DFT results

gaseous ZrMe2, name: dimethylzirconium; ωB97M-V//ωB97X-D3(BJ); Zr(5s) character of the attached electron's orbital at the anion's equilibrium geometry 57 %; Zr(4d) character of the attached electron's orbital at the anion's equilibrium geometry 28 %; portion of the geometry-optimised anion's extra-electron orbital falling outside the shells occupied in the free atoms 12 %; √⟨r²⟩ of the excess-electron orbital at the anion's equilibrium structure 2.6 angstrom
gaseous ZrF2(OH), name: difluoro(hydroxo)zirconium; ωB97M-V//ωB97X-D3(BJ); Zr(5s) character of the attached electron's orbital at the anion's equilibrium geometry 50 %; Zr(4d) character of the attached electron's orbital at the anion's equilibrium geometry 44 %; portion of the geometry-optimised anion's extra-electron orbital falling outside the shells occupied in the free atoms 5 %; √⟨r²⟩ of the excess-electron orbital at the anion's equilibrium structure 2.2 angstrom